compound	space group	functional	remark	relative energy vs. the P3m1 polymorph [meV atom⁻¹]
wurtzite Si0.5Ge0.5	No. 186	r²SCAN	doubtful: it includes the strain energy of another functional's geometry	12.85
zinc-blende silicon carbide	-	r²SCAN+D4	doubtful: it includes the strain energy of another functional's geometry	0.29
BiScO3	Pnma	GGA-PBEsol	-	-165.1
CuPt-ordered In0.5Ga0.5Sb	No. 160	r²SCAN+D3(BJ)	-	-11.46
delafossite copper aluminum oxide	No. 166	MACE-MPA-0 (machine-learned potential)	-	-415.4
ordered Cd0.5Zn0.5Se	No. 160	GGA-PBEsol	-	-2.95
ReRu	Pm-3m	DFT-LDA	doubtful: it includes the strain energy of another functional's geometry	656.4
ordered Hg0.5Mg0.5Se	No. 186	PBE+D3(BJ)	doubtful: it includes the strain energy of another functional's geometry	6.34